First-principles data

Within harmonic transition-state theory on rev-vdW-DF2, N<sub>2</sub>H<sub>4</sub>* dissociation to 2 NH<sub>2</sub>* on Mo(110) pre-covered with 8.9 Cl atoms/nm² (1.12 nm² of surface per periodic cell) (remark: this method missed its lab check on clean surfaces' barriers; the layer rearranges into a higher form than its reference, and a lower one may exist; any barrier to entering the layer is left out) is found to have a log10 of the reaction probability per collision from the gas (300 °C, if the layer doesn't block it) of -7.0.
Within harmonic transition-state theory on rev-vdW-DF2, the reaction Ru(tmm)(CO)3* → Ru(CH2C(CH)CH2)(CO)3* + H* on Ru(0001) precovered with 10.1 H per nm² (1.59 nm² cell, tmm: trimethylenemethane) (remark: this method missed its lab check on clean surfaces' barriers; the search may have missed a lower arrangement of the layer; may be too fast, as any rise to the separated fragments isn't counted) is found to have a log10 of the reaction probability per collision from the gas (300 °C, if the layer doesn't block it) of 0.0.